[DFT (r2SCAN)] Mg1 O1 Sc3 [Cm]: magnetisation = 0.11 T, spin polarisation at Fermi level = 15 %
[r2SCAN+U] Br4 Cl2 Rb2 U1 [C2/m]: magnetisation = 0.074 T
[r2SCAN+U] La1 O7 U2 [P21/m]: magnetisation = 0.086 T
[DFT (r2SCAN)] Mn4 Pt15 Sn1 [P4/mmm]: magnetisation = 0.72 T, spin polarisation at Fermi level = 22 %
[r2SCAN+U+rVV10] Br6 Cs1 Ir1 Ni1 [P312]: magnetisation = 0.078 T
[r2SCAN+U] inverse spinel NiFe2O4 [Imma]: magnetisation = 0.32 T [experimental value: NiFe2O4 (spinel, Fd-3m): saturation magnetisation = 0.34 T (298 K)]
[DFT (r2SCAN)] Fe4Ni15Sn [P4/mmm]: magnetisation = 1.15 T, spin polarisation at Fermi level = -51 %
[r2SCAN+U] F2 Mn3 O4 [P-1]: magnetisation = 1.38 T, spin polarisation at Fermi level = 100 %
[r2SCAN+rVV10] Cl6 Re1 Tl1 [C2/c]: magnetisation = 0.11 T, spin polarisation at Fermi level = 100 %
[DFT (r2SCAN)] Al2 Co15 La2 [R-3m]: magnetisation = 1.06 T, spin polarisation at Fermi level = -47 %
[DFT (r2SCAN)] Cr1 Li8 S6 [P63cm]: magnetisation = 0.087 T
[DFT (r2SCAN)] Eu1 Mo4 O16 Rb5 [P2/m]: magnetisation = 0.15 T